DFT results

Task: estimate the DD-r2SCAN result for C on Si's site next to Hf on Si's site in alpha-quartz SiO2 (P3221) (in its lowest form at each charge) (remark: the supercell may bias an open shell's anisotropy; not checked against measurements).
Answer: lowest principal value of the force dipole tensor at defect charge q = +1, Fermi level at the top of the valence band (positive when it dilates the crystal) 0.0 eV, middle of the three eigenvalues of the elastic dipole P, charge state q = +1, Fermi level pinned at the VBM, P > 0 for expansion 2.7 eV and elastic dipole tensor, max. principal value (q = +1, EF at VBM, > 0 for expansion) 6.3 eV